underdense amorphous InGaZnO₄ of density 5.24 g/cm³, O atom (neighbours Zn at 1.96 Å (which has 4 O), Zn at 1.98 Å (4 O), In at 2.19 Å (6 O), In at 2.22 Å (4 O); 2.51 Å from the defect) at an O vacancy (charge 0; the missing O was bonded to 2 In and 1 Zn; nearest metals In at 1.6 Å, In at 1.7 Å, Zn at 2.2 Å, Ga at 3.2 Å and Zn at 3.3 Å), 1 eV broadening applied, energy calibrant: measured ZnO peak
functional: r2SCAN with a full core hole
remark: not checked against measurements; a learned potential made the glass
σ_peak (O K-edge absorption, 1st of 2 peaks): 1.00 Mb
O K-edge XAS peak cross-section (peak 2 of 2): 0.77 Mb

amorphous 1:3:6 indium-gallium-zinc oxide, O atom (neighbours Ga at 1.87 Å (which has 4 O), Zn at 1.97 Å (4 O), Zn at 1.97 Å (4 O), Zn at 2.25 Å (5 O)), pristine, quenched model 2, 1 eV broadening, energies calibrated against the measured ZnO peak
functional: r2SCAN with half a core hole
remark: not checked against measurements; a learned potential made the glass
σ_peak (O K-edge absorption, 1st of 3 peaks): 1.15 Mb
O K-edge XAS peak cross-section (peak 2 of 3): 1.00 Mb
photoabsorption cross-section σ at the 3rd of 3 O K-edge peaks: 0.78 Mb

amorphous-phase Ga₂O₃, O atom (neighbours Ga at 1.85 Å (which has 5 O), Ga at 1.87 Å (4 O), Ga at 1.92 Å (5 O)), pristine, quenched model 3, 1 eV broadening, energies calibrated against the measured ZnO peak
functional: r2SCAN with half a core hole
remark: not checked against measurements; a learned potential made the glass
σ_peak (O K-edge absorption, 1st of 4 peaks): 1.13 Mb
O K-edge XAS peak cross-section (peak 2 of 4): 0.82 Mb
photoabsorption cross-section σ at the 3rd of 4 O K-edge peaks: 0.75 Mb
O K-edge XAS intensity at the top of peak 4 of 4 (as a cross section): 0.71 Mb

amorphous In-Ga-Zn oxide (In:Ga:Zn = 1:1:2), O atom (neighbours Ga at 1.87 Å (which has 4 O), Zn at 2.01 Å (4 O), Ga at 2.15 Å (5 O), In at 2.22 Å (5 O)), defect-free, quenched sample 3, 1 eV broadening, energy scale calibrated to ZnO's measured peak
functional: LAK with a full core hole on r2SCAN geometries
remark: not checked against measurements; a learned potential made the glass
σ_peak (O K-edge absorption, 1st of 3 peaks): 1.00 Mb
O K-edge XAS peak cross-section (peak 2 of 3): 0.98 Mb
photoabsorption cross-section σ at the 3rd of 3 O K-edge peaks: 0.96 Mb